Task: estimate the rev-vdW-DF2//r2SCAN+rVV10 result for the etch step *TaCl2 + *Cl → TaCl3(g) (the Ta is an adatom, and takes Cl from the terrace) on Ta(110) with 4.9 Cl/nm² on the terrace (1.23 nm² cell) (remark: not checked against measurements; the product is barely a minimum).
Answer: reaction energy (to the adsorbed products, before desorption) 0.42 eV and desorption energy of the gaseous product 4.43 eV

Q: What does DFT-r2SCAN give for ruthenium (Fm-3m) (in shear on (111) along [11-2], other stresses relaxed) (remark: past the first instability in r2SCAN)?
A: The true shear stress (at 10.5% shear strain) is 15.6 GPa, the true shear stress (at 14% shear strain) is 19.8 GPa, the true shear stress (at 17.5% shear strain) is 22.7 GPa, the true shear stress (at 21% shear strain) is 23.9 GPa and the true shear stress (at 24.5% shear strain) is 23.1 GPa.

Q: What does RPBE on rescaled rev-vdW-DF2 geometries give for H in-diffusion at Al-terminated NiAl(100) (1.5 H atoms/nm², from its most stable site up to 2.15 Å deep to that 2.15 to 4.3 Å deep) (remark: not checked against measurements)?
A: The overall barrier (without zero-point energy) is 0.40 eV.

Task: estimate the optB88-vdW//rev-vdW-DF2 result for the reaction 5 MoF5(g) + 34/3 SiH3CH3(g) → Mo5Si3(s) + 25/3 SiF3CH3(g) + 31/2 H2(g) + 3 CH4(g) (remark: this method missed its lab check, putting depositions too far uphill).
Answer: electronic reaction energy -34.12 eV, reaction free energy with each gas at 1 bar (200 °C) -38.07 eV, reaction free energy with each gas at 1 bar (300 °C) -38.85 eV and reaction free energy with each gas at 1 bar (400 °C) -39.66 eV

Q: What does DFT-r2SCAN give for an O atom (bonded to 3 In; 3.68 Å from the defect) at an O vacancy with one H 3.4 Å away (charge -1; as H on metal; the missing O was bonded to 3 In and 1 Zn; the metals nearest to the vacant site are In at 1.7 Å, In at 2.0 Å, In at 2.4 Å, In at 2.5 Å and Zn at 3.7 Å) in amorphous In-Zn mixed oxide with a molar In-to-Zn ratio of 5:1 (remark: such values missed their lab check; a learned potential made the glass; the structure isn't a minimum in HSE06; it may ionize in a larger cell; metals trap two of the electrons, and in HSE06 such forms are almost never as stable as charge +1)?
A: The quadrupole coupling C_Q of ¹⁷O is 5.24 MHz and the field-gradient asymmetry η is 0.16.

Q: What does r2SCAN on HSE06 geometries give for iridium in an interstitial position (Ir_i) in β-silicon nitride (charge +2, spin 1/2, about Ci symmetry, nucleus: N with 3 Si at 1.78 to 1.81 Å and 1 Ir at 2.26 Å, 2.26 Å from the atom with the most spin, mean of 2 alike)?
A: The quadrupole coupling eQVzz/h of ¹⁴N is 0.88 MHz and the net spin on the atom (in its Voronoi cell) is 0.001 electrons.

Q: What does DFT-r2SCAN give for an iridium atom occupying an aluminum lattice site (Ir_Al) in GaAl7N8 (Cm) (an ordered alloy, on the 4b site with 4 N neighbours at a mean 1.89 Å)?
A: The distance from the Ir atom to its nearest neighbour, N (charge +2) is 1.94 Å, the displacement of the Ir atom from the lattice site (charge +2) is 0.16 Å, the distance from the Ir atom to its nearest neighbour, N (charge +1) is 2.00 Å, the displacement of the Ir atom from the lattice site (charge +1) is 0.19 Å, the distance from the Ir atom to its nearest neighbour, N (charge 0) is 2.06 Å and the displacement of the Ir atom from the lattice site (charge 0) is 0.13 Å.

Task: estimate the DFT-r2SCAN result for an O vacancy with added N near the interface of amorphous SiO2 on amorphous InGaZnO4 (model 2) (2.3 Å into the amorphous InGaZnO4 from interface 1) (remark: one site in one model; shallow levels aren't counted; the defect moves or rebonds away from this site; includes a wider rearrangement of the stack; a more oxidized form may be more stable).
Answer: stable charge with the Fermi level at the VBM of amorphous InGaZnO4 5 e

Task: estimate the DFT-r2SCAN result for an In atom (bonded to 6 O; 3.92 Å from the defect) at an O vacancy holding two H (charge 0; as two H on metals; the missing O was bonded to 2 In, 1 Ga and 1 Zn; nearest metals In at 2.0 Å, In at 2.2 Å, Ga at 2.3 Å, Zn at 2.8 Å and Ga at 3.3 Å) in a-InGaZnO (In:Ga:Zn = 3:1:2) (remark: not checked against measurements; a learned potential made the glass; includes a lasting rearrangement of the glass; with the core hole its sign may differ).
Answer: initial-state In 1s binding-energy shift (relative to its element's mean in the defect-free film) 0.12 eV and initial-state In 1s binding-energy shift (relative to the same atom without the defect) 0.12 eV

Task: estimate the BEEF-vdW on rescaled rev-vdW-DF2 geometries result for Zn substituted for one N atom 4.3 Å below the TiN(100) surface (remark: the same calculation in rev-vdW-DF2 missed its lab check on pure metals).
Answer: substitution energy (Zn taken from solid Zn, N returned to gaseous NH3 minus 3/2 H2) 6.20 eV

Q: What does transition-state theory on r2SCAN+rVV10 give for the reaction O-H* + AlCl3 → O-AlCl2* + HCl (first ligand exchange) on hydroxylated m-HfO2(001) with 7.6 bridging OH groups per nm² (1.06 nm² cell) (remark: this method missed its lab check on barriers)?
A: The log10 of the rate constant of crossing the barrier in s⁻¹ (from the adsorbed state, 100 °C) is 1.3, the log10 of the rate constant of crossing the barrier in s⁻¹ (from the adsorbed state, 200 °C) is 3.7, the log10 of the rate constant of crossing the barrier in s⁻¹ (from the adsorbed state, 300 °C) is 5.2 and the log10 of the rate constant of crossing the barrier in s⁻¹ (from the adsorbed state, 400 °C) is 6.3.

Task: estimate the CCSD(T)//ωB97X-D3(BJ) result for the gas-phase ligand exchange B(CH2CH3)2(CH3) + Zn(C2H5)2 → B(CH2CH3)3 + Zn(C2H5)(CH3) (remark: not checked against measurements).
Answer: reaction enthalpy at 298 K -10.4 kJ/mol